DFT results

Formula, Space group, Case, Method, Result
CsMg₄As₃, "P4/mmm, No. 123", -, DFT (LDA), calculated widest band gap in the vicinity of the Fermi level 1.156 eV; calculated HOMO-LUMO gap 1.156 eV
Ta₃Mo(010), "P2₁/m, No. 11", 9.2 Å thick film, DFT-PBEsol, density of states within about 0.2 eV of the Fermi energy 0.926 states/eV per atom